Simulation summary

With r²SCAN, we obtain for interstitial H near the interface of SiO2 on 4H-SiC(1-100) (5.6 Å into the 4H-SiC from interface 2, bonded to 1 C at charge +1, bonded to 4 Si at charge -1) (remark: one site in one model; the same calculation in HSE06 missed its lab check) an E(+1/-1) − E$_V$ in terms of the 4H-SiC valence band edge of 1.35 eV.